{"compound": "NiCr2Se4", "space_group": "C2/m", "system": "(40-1) surface, ending in Se over Cr, Se and Ni", "method": "DFT (r2SCAN)", "half the trace of the surface stress tensor (tensile positive) [N/m]": 1.3}
{"compound": "BeAl2SiN4", "space_group": "I-42m, tetragonal", "system": "Mg(Al) center", "method": "r²SCAN with HSE06 band edges", "remark": "further charges may be stable", "0–0 transition energy for electron capture starting from charge state 0 [eV]": 3.35, "reorganization energy for electron capture by the q = 0 defect [eV]": 0.68, "average phonon energy ⟨ħω⟩ for electron trapping at a defect of charge 0 [meV]": 89, "HR factor S, lower limit (e⁻ capture, charge state 0)": 7.7, "classical barrier for nonradiative electron capture in the 0 charge state [eV]": 2.60, "free-to-bound emission peak (radiative electron capture, initial q = 0) [eV]": 2.67}
{"compound": "Y3CoSi3", "space_group": "C2/m, monoclinic", "system": "(001)-oriented surface, Y-terminated, with Si beneath and, on the other side, YSi-terminated, with YSi beneath", "method": "DFT (r2SCAN)", "mean E_surf [J/m^2]": 1.25, "mean tensile surface stress τ (in-plane average) [N/m]": 2.1}
{"compound": "BaSr2O3", "space_group": "P-3m1, trigonal", "system": "(10-12)-oriented surface, BaSr2O3-terminated, with BaSr2O3 beneath, from the bulk band edges", "method": "hybrid DFT (HSE06)", "ionization energy [eV]": 4.43}
{"compound": "C18H30CdN4O6S2", "space_group": "P-1, triclinic", "system": "(111)-oriented surface, terminated by 2 H, with OH (out of OH2), H (out of OH2) and C beneath, from the bulk band edges", "method": "hybrid DFT (HSE06)", "ionization energy [eV]": 6.54}
{"compound": "Ba7Zr(BO3)6", "space_group": "R-3, rhombohedral", "system": "Si(B) center, at the chemical potential limit most favorable to the defect", "method": "r²SCAN with HSE06 band edges", "remark": "further charges may be stable", "defect formation energy E^f for a mid-gap Fermi level [eV]": 0.24}
{"compound": "MgCdGe2As4", "space_group": "I-4, tetragonal", "system": "(110)-oriented surface, As-terminated, with MgGe beneath, from the bulk band edges", "method": "r²SCAN+rVV10", "ionization energy [eV]": 5.09}
{"compound": "MgGeO3", "space_group": "Pbca, orthorhombic", "system": "Al(Mg) center, 8c site at fractional coordinates (0.15, 0.12, 0.16), growth optimized for forming this defect", "method": "r²SCAN with HSE06 band edges", "remark": "further charges may be stable", "E_f(q = +1, EF = E_VBM) [eV]": -3.03}
{"compound": "Mg2OSe", "space_group": "Pmmn, orthorhombic", "system": "V(O) center", "method": "DD-RSH-CAM", "remark": "further charges may be stable", "(2+/+) CTL above the VBM [eV]": 1.59, "(2+/+) CTL below the CBM [eV]": 2.69, "(+/0) CTL above the VBM [eV]": 2.15, "(+/0) CTL below the CBM [eV]": 2.12}
{"compound": "Mn(SO4)2", "space_group": "C2/m, monoclinic", "system": "(100)-oriented surface, O-terminated, with S, O and 2 O beneath, from the bulk band edges", "method": "r²SCAN+U+rVV10", "electron affinity χ [eV]": 7.70}
{"compound": "Co2VSn", "space_group": "Fm-3m", "system": "(111) surface, ending in half a plane of V over Co", "method": "DFT (r2SCAN)", "surface formation energy [J/m^2]": 2.26}
{"compound": "scheelite-type BaWO4", "system": "(110)-oriented surface, O-terminated, with O beneath", "method": "DFT (r2SCAN)", "surface relaxation Δz of the outer O atoms (relative to the slab center, outward positive) [angstrom]": -0.14}